DFT results

DFT-r2SCAN run on neodymium lutetium scandium oxide (NdLuSc2O6) in P2_1/m, No. 11, (12-1) facet finished: surface energy = 1.42 J/m2
r2SCAN+rVV10 run on zinc indium hafnium nitride (ZnIn2HfN4) in Pmn2_1, No. 31, (110) facet finished: surface energy = 1.56 J/m2
DFT-r2SCAN run on NOF3 (nitrogen oxide trifluoride) in Pa-3, No. 205, (100) facet finished: surface energy = 0.03 J/m2
r2SCAN+rVV10 run on SrThAsP in I41md, (001) surface finished: surface energy = 0.86 J/m2
DFT-r2SCAN run on MgZn7Se8 in F-43m, (110) surface finished: surface energy = 0.43 J/m2
DFT-r2SCAN run on (100) ZnAl3As3S surface in Pmn2_1, No. 31 finished: surface energy = 0.66 J/m2
r2SCAN+rVV10 run on beryllium tungsten nitride (BeWN2) in P6_3mc, No. 186, (0001) facet (remark: may be polar) finished: surface energy = 2.67 J/m2
DFT-r2SCAN run on (0001) intermetallic CaMg2Bi2 surface in P-3m1, No. 164 finished: surface energy = 0.54 J/m2
DFT-r2SCAN run on HfZrRuPtSb2 in Pmm2, (110) surface (remark: may be polar) finished: surface energy = 1.85 J/m2
r2SCAN+rVV10 run on magnesium indium tin nitride (MgIn2SnN4) in Pmn2_1, No. 31, (120) facet finished: surface energy = 1.77 J/m2
DFT-r2SCAN run on (111) C15 CuBe2 surface finished: surface energy = 2.47 J/m2
DFT-r2SCAN run on (10-10) LiSrAsO4 surface in P31c, No. 159 finished: surface energy = 0.96 J/m2
DFT-r2SCAN run on (2-11) ZnHf2Zr3Ta2O16 surface in P1, No. 1 finished: surface energy = 1.26 J/m2
DFT-r2SCAN run on (211) β1-trinickel silicide surface, treated as non-magnetic finished: surface energy = 2.45 J/m2
DFT-r2SCAN run on BaPd4Sb4 in I4/m, (130) surface finished: surface energy = 0.42 J/m2
DFT-r2SCAN run on (013) intermetallic NbNiOs surface in Pnma, No. 62, treated as non-magnetic finished: surface energy = 2.56 J/m2
DFT-r2SCAN run on Cu2HgSiSe4 in Pmn21, (010) surface finished: surface energy = 0.18 J/m2
DFT-r2SCAN run on (110) Ca2LaGeN surface in P4/mbm, No. 127 finished: surface energy = 1.08 J/m2
DFT-r2SCAN run on (100) Y3ScSi4O14 surface in P2, No. 3 finished: surface energy = 1.80 J/m2
DFT-r2SCAN run on cesium potassium bromide (CsK7Br2) in R-3m, No. 166, (10-14) facet finished: surface energy = 0.13 J/m2
DFT-r2SCAN run on KBa3O2 in Pmmn, (101) surface finished: surface energy = 0.21 J/m2
DFT-r2SCAN run on radium tin fluoride (RaSnF6) in R-3, No. 148, (10-10) facet finished: surface energy = 0.35 J/m2
r2SCAN+rVV10 run on Ca3SnTe4 in Pm-3m, (110) surface finished: surface energy = 0.58 J/m2
DFT-r2SCAN run on (51-1) intermetallic NiCu4Al5 surface in C2/m, No. 12, treated as non-magnetic finished: surface energy = 1.62 J/m2